Within r²SCAN, an O atom (bonded to 3 Ga; 2.72 Å from the defect) at an O vacancy holding one H (charge +1; as H on metal; the missing O was bonded to 2 Ga and 1 Zn; nearest metals Ga at 1.6 Å, Zn at 2.3 Å, Ga at 2.8 Å, Ga at 2.8 Å and Ga at 3.2 Å) in amorphous gallium zinc oxide with an atomic Ga:Zn ratio of 5:1 (remark: not checked against measurements; a learned potential made the glass; without the cell's charged background, about 0.2 eV higher per unit of positive charge; with the core hole its sign may differ) is found to have an O 1s binding energy shift in the initial-state approximation, relative to the O mean in the pristine film of -0.26 eV and a change in the atom's initial-state O 1s binding energy on introducing the defect of 0.05 eV. Within r²SCAN, an O atom (bonded to 3 In and 1 Ga; 3.31 Å from the defect) at interstitial H (charge -1; as a hydroxyl; nearest metals In at 2.8 Å, In at 2.9 Å, Ga at 2.9 Å, In at 3.0 Å and In at 3.1 Å) in amorphous indium gallium oxide with an atomic In:Ga ratio of 2:1 (remark: not checked against measurements; a learned potential made the glass; metals trap two of the electrons, and in HSE06 such forms are almost never as stable as charge +1; includes a lasting rearrangement of the glass; without the cell's charged background, about 0.2 eV higher per unit of positive charge; with the core hole its sign may differ) is found to have an O 1s binding energy shift in the initial-state approximation, relative to the O mean in the pristine film of 0.33 eV and a change in the atom's initial-state O 1s binding energy on introducing the defect of -0.26 eV. Within r²SCAN, an O atom (bonded to 2 Ga and 1 Zn; 1.74 Å from the defect) at interstitial H (charge -1; as a hydroxyl; nearest metals Zn at 2.4 Å, Ga at 2.4 Å, Ga at 2.4 Å, Zn at 2.5 Å and Ga at 2.6 Å) in amorphous gallium zinc oxide with an atomic Ga:Zn ratio of 2:1 (remark: not checked against measurements; a learned potential made the glass; metals trap two of the electrons; includes a lasting rearrangement of the glass; without the cell's charged background, about 0.2 eV higher per unit of positive charge; with the core hole its sign may differ) is found to have an O 1s binding energy shift in the initial-state approximation, relative to the O mean in the pristine film of 0.13 eV and a change in the atom's initial-state O 1s binding energy on introducing the defect of 0.37 eV. Within r²SCAN, an O atom (bonded to 2 In and 1 Ga; 3.99 Å from the defect) at interstitial H (charge +1; as a hydroxyl; nearest metals Ga at 2.3 Å, Ga at 2.7 Å, In at 2.7 Å, Ga at 2.8 Å and Ga at 2.9 Å) in amorphous indium gallium oxide with an atomic In:Ga ratio of 1:2 (remark: not checked against measurements; a learned potential made the glass; includes a lasting rearrangement of the glass; without the cell's charged background, about 0.2 eV higher per unit of positive charge; with the core hole its sign may differ) is found to have an O 1s binding energy shift in the initial-state approximation, relative to the O mean in the pristine film of -0.08 eV and a change in the atom's initial-state O 1s binding energy on introducing the defect of 0.07 eV. An O atom (bonded to 1 Ga and 2 Zn; 3.61 Å from the defect) at an O vacancy (charge +2; the missing O was bonded to 1 Ga and 3 Zn; nearest metals Ga at 2.2 Å, Zn at 2.7 Å, Zn at 2.8 Å, Zn at 2.8 Å and Zn at 3.1 Å) in amorphous gallium zinc oxide with an atomic Ga:Zn ratio of 1:1 was studied in r²SCAN (remark: not checked against measurements; a learned potential made the glass; includes a lasting rearrangement of the glass; without the cell's charged background, about 0.2 eV higher per unit of positive charge; with the core hole its sign may differ), where its O 1s binding energy shift in the initial-state approximation, relative to the O mean in the pristine film equals -0.49 eV and its change in the atom's initial-state O 1s binding energy on introducing the defect equals -0.41 eV. Within r²SCAN, an O atom (bonded to 1 In, 2 Ga and 1 Zn; 2.94 Å from the defect) at interstitial H (charge +1; as a hydroxyl; nearest metals Ga at 2.4 Å, Ga at 2.4 Å, Zn at 2.4 Å, Ga at 2.8 Å and Zn at 3.1 Å) in a-In–Ga–Zn–O with cation ratio In:Ga:Zn = 1:4:1 (remark: not checked against measurements; a learned potential made the glass; without the cell's charged background, about 0.2 eV higher per unit of positive charge; with the core hole its sign may differ) is found to have an O 1s binding energy shift in the initial-state approximation, relative to the O mean in the pristine film of 0.23 eV and a change in the atom's initial-state O 1s binding energy on introducing the defect of 0.27 eV. Within r²SCAN, an O atom (bonded to 2 In and 3 Zn; 3.25 Å from the defect) at an O vacancy holding one H (charge +1; as H on metal; the missing O was bonded to 4 Zn; nearest metals Zn at 1.9 Å, Zn at 1.9 Å, Zn at 2.4 Å, Zn at 3.1 Å and Zn at 3.2 Å) in amorphous In-Zn oxide (In:Zn = 1:2) (remark: not checked against measurements; a learned potential made the glass; without the cell's charged background, about 0.2 eV higher per unit of positive charge; with the core hole its sign may differ) is found to have an O 1s binding energy shift in the initial-state approximation, relative to the O mean in the pristine film of 0.18 eV and a change in the atom's initial-state O 1s binding energy on introducing the defect of 0.01 eV. Within r²SCAN, an O atom (bonded to 2 In and 1 Ga; 3.73 Å from the defect) at an O vacancy with one H 3.2 Å away (charge -1; as H on metal; the missing O was bonded to 3 In and 1 Ga; the metals nearest to the vacant site are Ga at 1.7 Å, In at 1.8 Å, In at 2.5 Å, Ga at 3.6 Å and Ga at 3.7 Å) in amorphous In-Ga oxide (In:Ga = 1:1) (remark: not checked against measurements; a learned potential made the glass; metals trap two of the electrons, and in HSE06 such forms are almost never as stable as charge +1; without the cell's charged background, about 0.2 eV higher per unit of positive charge; with the core hole its sign may differ) is found to have an O 1s binding energy shift in the initial-state approximation, relative to the O mean in the pristine film of -0.18 eV and a change in the atom's initial-state O 1s binding energy on introducing the defect of -0.41 eV. An O atom (bonded to 4 Zn; 2.97 Å from the defect) at interstitial H (charge -1; as a hydroxyl; nearest metals Zn at 2.4 Å, Ga at 2.4 Å, Zn at 2.5 Å, Zn at 2.7 Å and Zn at 2.7 Å) in amorphous gallium zinc oxide with an atomic Ga:Zn ratio of 1:5 was studied in r²SCAN (remark: not checked against measurements; a learned potential made the glass; metals trap two of the electrons, and in HSE06 such forms are almost never as stable as charge +1; includes a lasting rearrangement of the glass; without the cell's charged background, about 0.2 eV higher per unit of positive charge; with the core hole its sign may differ), where its O 1s binding energy shift in the initial-state approximation, relative to the O mean in the pristine film equals 0.19 eV and its change in the atom's initial-state O 1s binding energy on introducing the defect equals -0.06 eV. An O atom (bonded to 2 In and 2 Zn; to 2 In and 1 Zn without the defect; 2.98 Å from the defect) at an O vacancy with one H 3.7 Å away (charge -1; as H on metal; the missing O was bonded to 1 In, 1 Ga and 2 Zn; the metals nearest to the vacant site are Ga at 1.2 Å, Ga at 1.7 Å, Ga at 2.8 Å, Zn at 3.0 Å and In at 3.3 Å) in amorphous InGaZnO4 (cooled at 3 K/ps) was studied in r²SCAN (remark: not checked against measurements; a learned potential made the glass; it may ionize in a larger cell; metals trap two of the electrons, and in HSE06 such forms are almost never as stable as charge +1; without the cell's charged background, about 0.2 eV higher per unit of positive charge; with the core hole its sign may differ), where its O 1s binding energy shift in the initial-state approximation, relative to the O mean in the pristine film equals 0.20 eV and its change in the atom's initial-state O 1s binding energy on introducing the defect equals 0.68 eV. Within r²SCAN, an O atom (bonded to 2 Ga and 1 Zn; 3.57 Å from the defect) at an O vacancy (charge 0; the missing O was bonded to 2 Ga and 1 Zn; nearest metals Ga at 1.0 Å, Ga at 2.0 Å, Zn at 2.4 Å, Zn at 3.1 Å and Zn at 3.6 Å) in amorphous In-Ga-Zn oxide (In:Ga:Zn = 1:3:6) (remark: not checked against measurements; a learned potential made the glass; with the core hole its sign may differ) is found to have an O 1s binding energy shift in the initial-state approximation, relative to the O mean in the pristine film of -0.08 eV and a change in the atom's initial-state O 1s binding energy on introducing the defect of 0.06 eV. An O atom (bonded to 4 In; 3.71 Å from the defect) at an O vacancy holding two H (charge +2; as one H on metal and a hydroxyl; the missing O was bonded to 2 In and 2 Zn; nearest metals Zn at 2.2 Å, In at 2.2 Å, Zn at 2.3 Å, In at 2.6 Å and In at 2.9 Å) in amorphous indium zinc oxide with an atomic In:Zn ratio of 2:1 was studied in r²SCAN (remark: not checked against measurements; a learned potential made the glass; includes a lasting rearrangement of the glass; without the cell's charged background, about 0.2 eV higher per unit of positive charge; with the core hole its sign may differ), where its O 1s binding energy shift in the initial-state approximation, relative to the O mean in the pristine film equals 0.45 eV and its change in the atom's initial-state O 1s binding energy on introducing the defect equals 0.11 eV. An O atom (of a hydroxyl; neighbours Ga at 2.04 Å (which has 5 O), In at 2.17 Å (5 O), In at 2.49 Å (5 O); H at 1.002 Å; 1.0 Å from the defect) at an O vacancy holding two H (charge +2; as one H on metal and a hydroxyl; the missing O was bonded to 3 In and 1 Ga; nearest metals Ga at 2.0 Å, In at 2.1 Å, In at 2.2 Å, In at 2.4 Å and In at 3.6 Å) in amorphous indium gallium oxide with an atomic In:Ga ratio of 3:1 was studied in r²SCAN (remark: not checked against measurements; a learned potential made the glass; without the cell's charged background, about 0.2 eV higher per unit of positive charge; with the core hole its sign may differ), where its O 1s binding energy shift in the initial-state approximation, relative to the O mean in the pristine film equals 0.70 eV and its change in the atom's initial-state O 1s binding energy on introducing the defect equals 0.88 eV. Within r²SCAN, an O atom (bonded to 2 In and 1 Ga; 2.82 Å from the defect) at an O vacancy holding two H (charge 0; as two H on metals; the missing O was bonded to 2 In and 2 Zn; nearest metals In at 2.2 Å, In at 2.2 Å, Zn at 2.4 Å, Zn at 3.1 Å and Zn at 3.1 Å) in amorphous In-Ga-Zn oxide (In:Ga:Zn = 2:1:3) (remark: not checked against measurements; a learned potential made the glass; with the core hole its sign may differ) is found to have an O 1s binding energy shift in the initial-state approximation, relative to the O mean in the pristine film of -0.13 eV and a change in the atom's initial-state O 1s binding energy on introducing the defect of 0.07 eV. An O atom (bonded to 2 In, 1 Ga and 1 Zn; to 2 In and 1 Ga without the defect; 2.72 Å from the defect) at an O vacancy holding one H (charge -1; as H on metal; the missing O was bonded to 1 In, 1 Ga and 2 Zn; nearest metals Zn at 1.6 Å, Ga at 1.7 Å, Zn at 2.0 Å, In at 2.6 Å and Zn at 3.2 Å) in a-In–Ga–Zn–O with cation ratio In:Ga:Zn = 4:2:3 was studied in r²SCAN (remark: not checked against measurements; a learned potential made the glass; it may ionize in a larger cell; metals trap two of the electrons, and in HSE06 such forms are almost never as stable as charge +1; without the cell's charged background, about 0.2 eV higher per unit of positive charge; with the core hole its sign may differ), where its O 1s binding energy shift in the initial-state approximation, relative to the O mean in the pristine film equals -0.12 eV and its change in the atom's initial-state O 1s binding energy on introducing the defect equals -0.11 eV. An O atom (bonded to 1 In and 2 Ga; 3.28 Å from the defect) at an O vacancy (charge +2; the missing O was bonded to 3 Ga; nearest metals Ga at 1.4 Å, Ga at 2.2 Å, Ga at 2.4 Å, Ga at 3.4 Å and Ga at 3.5 Å) in amorphous indium gallium oxide with an atomic In:Ga ratio of 1:5 was studied in r²SCAN (remark: not checked against measurements; a learned potential made the glass; the structure isn't a minimum in HSE06; includes a lasting rearrangement of the glass; without the cell's charged background, about 0.2 eV higher per unit of positive charge; with the core hole its sign may differ), where its O 1s binding energy shift in the initial-state approximation, relative to the O mean in the pristine film equals -0.08 eV and its change in the atom's initial-state O 1s binding energy on introducing the defect equals -0.11 eV.